{"compound": "β-Si3N4", "space_group": "P63/m", "system": "Tc on Si's site, charge +2, spin 1/2, about Cs symmetry, nucleus: Si with 4 N at 1.70 to 1.81 Å, 3.09 Å from the atom with the most spin, mean of 2 alike", "method": "r2SCAN on HSE06 geometries", "remark": "the isotropic part lacks core polarization", "²⁹Si a_iso [MHz]": -22.2, "²⁹Si anisotropic hyperfine parameter b (with A∥ = a + 2b) [MHz]": -1.78}
{"compound": "4H-silicon carbide", "system": "Al_Si-Al_Si, 4H polytype, charge -1, spin 1/2, on the hexagonal site of Si and the hexagonal site of Si, about Cs symmetry, nucleus: Si with 4 C at 1.87 to 1.90 Å, 4.77 Å from the atom with the most spin, mean of 2 alike", "method": "r2SCAN on HSE06 geometries", "remark": "rough, as it's sensitive to the k-mesh; the isotropic part lacks core polarization", "²⁹Si a_iso [MHz]": 12.9, "²⁹Si anisotropic hyperfine parameter b (with A∥ = a + 2b) [MHz]": -2.72}